With r²SCAN+rVV10, we obtain for 1T-chromium disulfide a ρ of 3.73 g/cm³, an E_compound − E_competing phases of 120 meV atom⁻¹, an energy of cohesion of 4.06 eV atom⁻¹ and a Fermi-level density of states of 0.52 per eV per atom.
Calculations on PbTi11N11 in P4/nmm with r2SCAN yield a ρ of 5.89 g/cm³, an E_compound − E_competing phases of 64 meV atom⁻¹, an energy of cohesion of 6.45 eV atom⁻¹ and a Fermi-level density of states of 0.40 per eV per atom.